Simulation summary

| Formula | Space group | measured | Method | E_form [eV atom⁻¹] |
|---|---|---|---|---|
| SnBi2Te4 | Cmme | SnBi2Te4 (R-3m): formation enthalpy = -170.5 kJ/mol (298 K, EMF) | PET-OMAD-S (machine-learned potential) | -0.13 |
| Ca2MnFeSi2 | P-4m2 | - | SevenNet-0 (machine-learned potential) | -0.40 |
| Cs2NaAgF6 | Fm-3m | - | DFT-r2SCAN | -2.33 |
| Ga6AlN3As4 | R3m | - | DFT-PBEsol | -0.13 |